m-HfO2, boron interstitial, minimum-energy configuration at every charge state
functional: r2SCAN
remark: not checked against measurements
algebraically smallest eigenvalue of P_ij, the elastic dipole tensor, in the +3 charge state with E_F at the valence-band edge (positive if the crystal expands): -3.6 eV
intermediate principal double-force moment of the defect (elastic dipole, positive = expansive), charge +3, Fermi level at the top of the valence band: 14.0 eV
P_1 in the +3 charge state for E_F = E_v (elastic dipole principal values ordered P_1 ≥ P_2 ≥ P_3, positive for dilatation of the crystal): 17.7 eV

wurtzite AlN, boron–silicon complex (B_Al–Si_Al), minimum-energy configuration at every charge state
functional: DD-r2SCAN
remark: not checked against measurements
algebraically smallest eigenvalue of P_ij, the elastic dipole tensor, in the +1 charge state with E_F at the valence-band edge (positive if the crystal expands): -21.5 eV
intermediate principal double-force moment of the defect (elastic dipole, positive = expansive), charge +1, Fermi level at the top of the valence band: -14.9 eV
P_1 in the +1 charge state for E_F = E_v (elastic dipole principal values ordered P_1 ≥ P_2 ≥ P_3, positive for dilatation of the crystal): -7.1 eV

diamond cubic Si (space group Fd-3m), vacancy of Si next to interstitial H, in its lowest form at each charge
functional: r2SCAN
remark: the spin is unsure
algebraically smallest eigenvalue of P_ij, the elastic dipole tensor, in the -1 charge state with E_F at the valence-band edge (positive if the crystal expands): -7.0 eV
intermediate principal double-force moment of the defect (elastic dipole, positive = expansive), charge -1, Fermi level at the top of the valence band: -7.0 eV
P_1 in the -1 charge state for E_F = E_v (elastic dipole principal values ordered P_1 ≥ P_2 ≥ P_3, positive for dilatation of the crystal): 0.8 eV

InGaZnO4 (space group P2/m, monoclinic), nitrogen–tin complex (N_O–Sn_Ga), cation-ordered cell, minimum-energy defect configuration for every charge state
functional: DD-r2SCAN
remark: not checked against measurements
P_min (q = 0), lowest principal value of the elastic dipole tensor P_ij (P > 0 for expansion): 9.0 eV
second-largest principal component of the elastic dipole tensor for charge state 0 (positive if the defect expands the lattice): 10.1 eV
maximum eigenvalue of the elastic dipole tensor P_ij for q = 0 (positive = expansive): 12.2 eV

4H-SiC (space group P63mc, hexagonal), oxygen–oxygen complex (O_i–O_i), minimum-energy configuration at every charge state
functional: DD-r2SCAN
remark: not checked against measurements
P_min (q = 0), lowest principal value of the elastic dipole tensor P_ij (P > 0 for expansion): 17.2 eV
second-largest principal component of the elastic dipole tensor for charge state 0 (positive if the defect expands the lattice): 17.3 eV
maximum eigenvalue of the elastic dipole tensor P_ij for q = 0 (positive = expansive): 36.8 eV

MgO (space group Fm-3m), interstitial O, in its lowest form at each charge
functional: r2SCAN
remark: not checked against measurements
P_min (q = 0), lowest principal value of the elastic dipole tensor P_ij (P > 0 for expansion): 11.0 eV
second-largest principal component of the elastic dipole tensor for charge state 0 (positive if the defect expands the lattice): 11.0 eV
maximum eigenvalue of the elastic dipole tensor P_ij for q = 0 (positive = expansive): 21.5 eV

β-Si3N4, aluminum–oxygen complex (Al_Si–O_i), minimum-energy configuration at every charge state
functional: HSE06
remark: the supercell may bias an open shell's anisotropy; not checked against measurements
algebraically smallest eigenvalue of P_ij, the elastic dipole tensor, in the +1 charge state with E_F at the valence-band edge (positive if the crystal expands): 8.2 eV
intermediate principal double-force moment of the defect (elastic dipole, positive = expansive), charge +1, Fermi level at the top of the valence band: 13.5 eV
P_1 in the +1 charge state for E_F = E_v (elastic dipole principal values ordered P_1 ≥ P_2 ≥ P_3, positive for dilatation of the crystal): 13.9 eV

m-ZrO2, carbon–vacancy complex (C_O–V_O), in the lowest-energy configuration along its migration path
functional: r2SCAN
remark: not checked against measurements
P_min (q = 0), lowest principal value of the elastic dipole tensor P_ij (P > 0 for expansion): 3.3 eV
second-largest principal component of the elastic dipole tensor for charge state 0 (positive if the defect expands the lattice): 5.5 eV
maximum eigenvalue of the elastic dipole tensor P_ij for q = 0 (positive = expansive): 8.2 eV

beta-Ga2O3 (space group C2/m), Li on Ga's site next to interstitial Li, in its lowest form at each charge
functional: r2SCAN
remark: not checked against measurements
algebraically smallest eigenvalue of P_ij, the elastic dipole tensor, in the -1 charge state with E_F at the valence-band edge (positive if the crystal expands): 2.0 eV
intermediate principal double-force moment of the defect (elastic dipole, positive = expansive), charge -1, Fermi level at the top of the valence band: 6.6 eV
P_1 in the -1 charge state for E_F = E_v (elastic dipole principal values ordered P_1 ≥ P_2 ≥ P_3, positive for dilatation of the crystal): 12.8 eV

α-quartz SiO2 (space group P3221), As on Si's site next to F on O's site, in its lowest form at each charge
functional: r2SCAN
remark: the pair may not be bound; not checked against measurements
algebraically smallest eigenvalue of P_ij, the elastic dipole tensor, in the +2 charge state with E_F at the valence-band edge (positive if the crystal expands): -8.5 eV
intermediate principal double-force moment of the defect (elastic dipole, positive = expansive), charge +2, Fermi level at the top of the valence band: -1.6 eV
P_1 in the +2 charge state for E_F = E_v (elastic dipole principal values ordered P_1 ≥ P_2 ≥ P_3, positive for dilatation of the crystal): 1.3 eV

alpha-Al2O3 (space group R-3c), Pd on Al's site, in its lowest form at each charge
functional: DD-r2SCAN
remark: not checked against measurements
algebraically smallest eigenvalue of P_ij, the elastic dipole tensor, in the +1 charge state with E_F at the valence-band edge (positive if the crystal expands): 5.9 eV
intermediate principal double-force moment of the defect (elastic dipole, positive = expansive), charge +1, Fermi level at the top of the valence band: 5.9 eV
P_1 in the +1 charge state for E_F = E_v (elastic dipole principal values ordered P_1 ≥ P_2 ≥ P_3, positive for dilatation of the crystal): 13.4 eV

wurtzite GaN (space group P63mc), Ge on Ga's site next to O on N's site, in its lowest form at each charge
functional: r2SCAN
remark: the pair may not be bound; not checked against measurements
algebraically smallest eigenvalue of P_ij, the elastic dipole tensor, in the +2 charge state with E_F at the valence-band edge (positive if the crystal expands): -2.1 eV
intermediate principal double-force moment of the defect (elastic dipole, positive = expansive), charge +2, Fermi level at the top of the valence band: 4.3 eV
P_1 in the +2 charge state for E_F = E_v (elastic dipole principal values ordered P_1 ≥ P_2 ≥ P_3, positive for dilatation of the crystal): 4.3 eV

rutile GeO2 (space group P42/mnm, tetragonal), fluorine–vacancy complex (F_O–V_O), minimum-energy configuration at every charge state
functional: HSE06
remark: not checked against measurements
algebraically smallest eigenvalue of P_ij, the elastic dipole tensor, in the +1 charge state with E_F at the valence-band edge (positive if the crystal expands): -5.9 eV
intermediate principal double-force moment of the defect (elastic dipole, positive = expansive), charge +1, Fermi level at the top of the valence band: 1.1 eV
P_1 in the +1 charge state for E_F = E_v (elastic dipole principal values ordered P_1 ≥ P_2 ≥ P_3, positive for dilatation of the crystal): 15.5 eV

HfZrO4 (space group Pc, monoclinic), fluorine–silicon complex (F_O–Si_Hf), ordered alloy, lowest-energy configuration for each charge state
functional: HSE06
remark: not checked against measurements
algebraically smallest eigenvalue of P_ij, the elastic dipole tensor, in the -1 charge state with E_F at the valence-band edge (positive if the crystal expands): 2.6 eV
intermediate principal double-force moment of the defect (elastic dipole, positive = expansive), charge -1, Fermi level at the top of the valence band: 12.5 eV
P_1 in the -1 charge state for E_F = E_v (elastic dipole principal values ordered P_1 ≥ P_2 ≥ P_3, positive for dilatation of the crystal): 16.2 eV

cubic Y2O3 (space group Ia-3, cubic), substitutional hafnium on the yttrium site, minimum-energy configuration at every charge state
functional: r2SCAN
remark: not checked against measurements
algebraically smallest eigenvalue of P_ij, the elastic dipole tensor, in the +1 charge state with E_F at the valence-band edge (positive if the crystal expands): -8.6 eV
intermediate principal double-force moment of the defect (elastic dipole, positive = expansive), charge +1, Fermi level at the top of the valence band: -7.8 eV
P_1 in the +1 charge state for E_F = E_v (elastic dipole principal values ordered P_1 ≥ P_2 ≥ P_3, positive for dilatation of the crystal): -6.2 eV

bixbyite In2O3 (space group Ia-3), interstitial Pt, in the lowest form on its migration path
functional: HSE06
remark: depends on the cell's size; not checked against measurements
algebraically smallest eigenvalue of P_ij, the elastic dipole tensor, in the +2 charge state with E_F at the valence-band edge (positive if the crystal expands): 7.1 eV
intermediate principal double-force moment of the defect (elastic dipole, positive = expansive), charge +2, Fermi level at the top of the valence band: 13.0 eV
P_1 in the +2 charge state for E_F = E_v (elastic dipole principal values ordered P_1 ≥ P_2 ≥ P_3, positive for dilatation of the crystal): 29.9 eV

theta-TaN (space group P-6m2), interstitial H, in the lowest form on its migration path
functional: PBEsol
remark: not checked against measurements
lowest principal elastic dipole moment (positive sign: defect expands the lattice): 0.8 eV
middle principal value of the elastic dipole tensor P_ij (positive = expands the crystal): 7.1 eV
highest principal component of the elastic dipole tensor, P_max (positive for expansion of the host): 7.1 eV

zinc-blende InP (space group F-43m), interstitial Ru, in the lowest form on its migration path
functional: DD-r2SCAN
remark: a rival form or path lies close; the same calculation in r2SCAN missed its lab check
P_min (q = 0), lowest principal value of the elastic dipole tensor P_ij (P > 0 for expansion): 3.0 eV
second-largest principal component of the elastic dipole tensor for charge state 0 (positive if the defect expands the lattice): 3.0 eV
maximum eigenvalue of the elastic dipole tensor P_ij for q = 0 (positive = expansive): 9.9 eV

zinc-blende GaAs (space group F-43m), interstitial Sn, in the lowest form on its migration path
functional: PBEsol
remark: a rival form or path lies close; the same calculation in r2SCAN missed its lab check
algebraically smallest eigenvalue of P_ij, the elastic dipole tensor, in the +2 charge state with E_F at the valence-band edge (positive if the crystal expands): 14.4 eV
intermediate principal double-force moment of the defect (elastic dipole, positive = expansive), charge +2, Fermi level at the top of the valence band: 14.4 eV
P_1 in the +2 charge state for E_F = E_v (elastic dipole principal values ordered P_1 ≥ P_2 ≥ P_3, positive for dilatation of the crystal): 15.0 eV

B4 ZnO, zinc vacancy, minimum-energy configuration at every charge state
functional: DD-r2SCAN
remark: not checked against measurements
algebraically smallest eigenvalue of P_ij, the elastic dipole tensor, in the -1 charge state with E_F at the valence-band edge (positive if the crystal expands): 2.0 eV
intermediate principal double-force moment of the defect (elastic dipole, positive = expansive), charge -1, Fermi level at the top of the valence band: 2.5 eV
P_1 in the -1 charge state for E_F = E_v (elastic dipole principal values ordered P_1 ≥ P_2 ≥ P_3, positive for dilatation of the crystal): 2.6 eV